Computed values

According to PBEsol+DMFT, Ti₂VMo₂ (space group R3̄m) has a largest persistent d-electron local moment in the paramagnet of 0.243 μ_B, a largest unscreened (instantaneous) d-shell local moment of 1.909 μ_B and a quasiparticle mass enhancement factor m*/mb of 1.196. At the LAK level, Rh₄Cu (space group I4/m) shows an average DOS within approximately ±0.4 eV of the Fermi level of 1.207 states/eV per atom. According to DFT-r2SCAN, InSb-IV (space group Cmcm) (-1.2% uniaxial strain along [001]) (remark: doubtful: it relaxed to a cell whose proportions differ from the given one's by over 8%) has an average DOS within approximately ±0.4 eV of the Fermi level of 0.374 states/eV per atom, an elastic strain energy of 0.404 meV per atom and a stress along the uniaxial loading direction (positive for tension) of -0.535 GPa. According to DD-r2SCANH, KYO₂ (space group P6₃/mmc) has a computed band gap of 7.26 eV.